crystal  symmetry  system  functional  remark  result
Tc4Ti2Sc  R-3m, No. 166  -  DFT (r2SCAN)  -  bulk modulus 201 GPa
KFe4B4  P42/n  -  DFT (r2SCAN)  -  bulk modulus 140 GPa
ordered NiGe0.75Si0.25(103) surface  P21/m, No. 11  non-spin-polarized  DFT (r2SCAN)  -  work function 4.8 eV
Ti8Ge16O47Se  P1, No. 1  -  hybrid DFT (HSE06)  -  formation energy -2.1 eV/atom
PdLa12Ba2Te13  R-3, No. 148  -  r2SCAN+rVV10  -  bulk modulus 53 GPa
BiAg2O4  I41/a, No. 88  -  hybrid DFT (HSE06)  -  formation energy -0.2 eV/atom
AuCu5Ge5BO18  P1, No. 1  -  r2SCAN+U  -  volume 16 Å³/atom
Ga2Ta6NaC5  P3m1, No. 156  -  DFT (r2SCAN)  the magnetic order is undecided  largest atomic moment 0.07 μB; magnetisation 0.02 T; size of the spin polarisation at Fermi level 7 %; lead of parallel spins over the best other order 2 meV per magnetic atom
NiBF5(112) surface  I-4, No. 82  -  r2SCAN+U  -  surface energy 0.4 J/m2
Ti2MnN3  Cm, No. 8  -  DFT (r2SCAN)  the magnetic order is undecided  magnetic moment 0.0 μB/atom
ReTa2RhBi12O28(011) surface  P1, No. 1  -  DFT (r2SCAN)  may be polar  surface energy 0.7 J/m2
TaSi2N4  P63/mmc, No. 194  -  DFT (r2SCAN)  -  shear modulus 81 GPa; Young's modulus 195 GPa
BiAc3Se3  R3c, No. 161  -  DFT (r2SCAN)  -  shear modulus 28 GPa; Young's modulus 72 GPa
MoTbSi  Pmmn, No. 59  -  DFT (r2SCAN)  4f moments left out; the magnetic order is undecided  largest atomic moment 0.16 μB; magnetisation 0.10 T; size of the spin polarisation at Fermi level 26 %
NaZrNTe  P4/nmm  -  HSEsol  -  magnetic moment 0.0 μB/atom
Au2Li7  P-3m1, No. 164  -  DFT (r2SCAN)  -  calculated band gap 0.0 eV